First-principles data

DFT-HSE06 predicts that the Ag_{i} defect in quartz (SiO2) (P3221) (charge +2, spin 1/2, about C2 symmetry, nucleus: O with 2 Si at 1.64 to 1.66 Å and 1 Ag at 2.41 Å, 2.41 Å from the atom with the most spin, mean of 2 alike) has an isotropic ¹⁷O HFCC of -19.3 MHz, an anisotropic ¹⁷O hyperfine coupling constant b (A∥ = a + 2b) of -9.95 MHz, a ¹⁷O quadrupole coupling constant of -4.76 MHz, an EFG asymmetry (Vxx − Vyy)/Vzz of 0.88, a Voronoi atomic spin population ρ of 0.053 electrons and a s-orbital spin population in the atom's PAW sphere of 0.003 electrons.
PBEsol on HSE06 geometries predicts that the Ti_{i} defect in monoclinic HfO2 (P21/c) (charge +1, spin 1/2, about Ci symmetry, nucleus: O with 1 Ti at 2.05 Å and 3 Hf at 2.08 to 2.19 Å, 2.05 Å from the atom with the most spin, mean of 2 alike) has an isotropic ¹⁷O HFCC of 1.40 MHz, an anisotropic ¹⁷O hyperfine coupling constant b (A∥ = a + 2b) of -1.95 MHz, a ¹⁷O quadrupole coupling constant of 0.68 MHz and a Voronoi atomic spin population ρ of 0.021 electrons.